Computed values

r²SCAN gives a neutral Al vacancy (site 1 of 2) in ScAl$_2$InO$_6$ (R3) (periodic cell with 40 atoms) a calculated widest gap near the Fermi level of 3.390 eV and a calculated gap between filled and empty levels of 0.446 eV.